Calculated properties

Q: What does PBEsol give for the (001) surface of U$_{2}$RhC$_{2}$ (I4/mmm) (12.3 Å thick layer)?
A: The work function φ is 3.1 eV.

Q: What does vdW-DF-cx give for the (100) surface of BaRhIrSn$_{2}$ (P4/nmm) (4.6 Å thick layer)?
A: The work function φ is 3.0 eV.

Task: estimate the rMS-RPBEl result for the (001) surface of PdTeI (P4$_{2}$/mmc) (8.4 Å thick layer).
Answer: work function φ 4.5 eV

Task: estimate the r2SCAN+rVV10 result for the (110) surface of Ru$_{2}$Co$_{3}$Al$_{5}$ (P4/mmm) (8.2 Å thick layer).
Answer: work function φ 4.8 eV

Task: estimate the r2SCAN+SOC result for the (10-10) surface of Ti3Mo3Ge2Si (P-62m) (6.0 Å film).
Answer: work function φ 4.2 eV

Q: What does HSE06 give for the (11-20) surface of Ti2VC (P63/mmc) (5.9 Å film)?
A: The work function φ is 3.2 eV.

Task: estimate the PBEsol result for the (100) surface of Au2AgIn (I-4m2) (4.1 Å film) (remark: doubtful).
Answer: work function φ 4.4 eV

Task: estimate the vdW-DF-C09 result for the (010) surface of Ta$_{2}$W$_{4}$Mo (Cm) (9.0 Å thick layer).
Answer: work function φ 4.4 eV

Q: What does r²SCAN give for the (110) surface of FeIr$_{2}$Ni$_{8}$ (C2/m) (3.4 Å thick layer) (remark: doubtful)?
A: The work function φ is 4.7 eV.

Task: estimate the PBEsol result for a (101)-cut slab of GdCo$_{2}$B$_{2}$ (thickness ≈ 10 Å, Fe substituted for the outermost Co).
Answer: work function φ 5.0 eV

Task: estimate the HISS result for the (001) surface of VCu2 (I4/mmm) (11.3 Å film).
Answer: work function φ 3.7 eV

Q: What does r²SCAN give for a (100)-cut slab of Ca$_{2}$Pd$_{2}$Cu (~7 Å thick, indexed on the ordered crystal's axes, outermost Ca replaced by Ba)?
A: The work function φ is 2.3 eV.

Q: What does r2SCAN+SOC give for the (100) surface of GdCu$_{2}$Ge$_{2}$ (I4/mmm) (6.0 Å thick layer)?
A: The work function φ is 4.3 eV.

Task: estimate the PBEsol result for the (010) surface of NbW$_{2}$Mo (Immm) (6.7 Å thick layer).
Answer: work function φ 4.8 eV

Q: What does r²SCAN give for the (100) surface of Ni7GaAs2 (I4/mmm) (5.4 Å film) (remark: doubtful: the cells may differ in a second way, such as a distortion that only some of them made, so their differences needn't come from the stated change)?
A: The work function φ is 4.6 eV.

Task: estimate the r²SCAN result for the (110) surface of ZrPdAg (I4mm) (7.4 Å film).
Answer: work function φ 4.2 eV

Q: What does PBEsol give for the (100) surface of Dy$_{2}$Pd$_{2}$Cd (P4/mbm) (3.8 Å thick layer)?
A: The work function φ is 3.0 eV.

Task: estimate the r²SCAN result for the (10-10) surface of Hg (P63/mmc) (11.0 Å film).
Answer: work function φ 4.5 eV
Measurements on Hg (solid, R-3m) find a work function of 4.49 eV (83 to 234 K, photoelectric threshold).

Task: estimate the r²SCAN result for the (100) surface of TiNiGeSi (Pmn2$_{1}$) (3.8 Å thick layer).
Answer: work function φ 4.6 eV

Q: What does PBEsol give for the (110) surface of Ti$_{2}$MoNi (P4/mmm) (6.6 Å thick layer)?
A: The work function φ is 4.4 eV.

Q: What does PBEsol give for the (110) surface of Zr$_{3}$Ti$_{2}$Ag (P4/mmm) (8.7 Å thick layer)?
A: The work function φ is 3.9 eV.

Task: estimate the vdW-DF-cx result for a (001)-cut slab of IrSbAs (~9 Å thick, indexed on the ordered crystal's axes, outermost As replaced by Bi).
Answer: work function φ 4.4 eV

Task: estimate the r²SCAN result for a (11$\bar{2}$0)-cut slab of LaFe$_{2}$Si (~8 Å thick, indexed on the ordered crystal's axes, outermost Fe replaced by Ni) (remark: doubtful).
Answer: work function φ 3.5 eV

Task: estimate the r²SCAN result for the (100) surface of Ba3Pd7In2 (C2/m) (14.0 Å film).
Answer: work function φ 3.2 eV